Simulation summary

Within r2SCAN+rVV10, a Cr atom occupying an In lattice site in zinc-blende indium(III) phosphide (F-43m) is found to have a chromium Bader net charge at a total defect charge of +1 of 1.14 e, a chromium Bader net charge at a total defect charge of 0 of 1.12 e and a chromium Bader net charge at a total defect charge of -1 of 1.02 e. Within DFT-r2SCAN, a Cr interstitial in magnesium aluminum oxide spinel (Fd-3m) is found to have a chromium Bader net charge at a total defect charge of +4 of 2.04 e, a chromium Bader net charge at a total defect charge of +3 of 1.82 e, a chromium Bader net charge at a total defect charge of +2 of 1.38 e, a chromium Bader net charge at a total defect charge of +1 of 0.85 e, a chromium Bader net charge at a total defect charge of 0 of 0.13 e and a chromium Bader net charge at a total defect charge of -1 of -0.48 e. Within r2SCAN+rVV10, a Cr atom occupying a Sn lattice site in alpha-stannous oxide (P4/nmm) is found to have a chromium Bader net charge at a total defect charge of 0 of 1.37 e. Within DFT-r2SCAN, a Cr atom occupying a Ti lattice site in anatase titania is found to have a chromium Bader net charge at a total defect charge of +2 of 2.32 e, a chromium Bader net charge at a total defect charge of +1 of 2.23 e, a chromium Bader net charge at a total defect charge of 0 of 2.12 e and a chromium Bader net charge at a total defect charge of -1 of 1.91 e. A Cr atom occupying a Si lattice site in 4H-carborundum (2b site, CN = 4 (C), d_avg = 1.89 Å) was studied in DFT-r2SCAN, where its chromium Bader net charge at a total defect charge of +2 equals 1.50 e, its chromium Bader net charge at a total defect charge of +1 equals 1.48 e, its chromium Bader net charge at a total defect charge of 0 equals 1.43 e and its chromium Bader net charge at a total defect charge of -1 equals 1.35 e.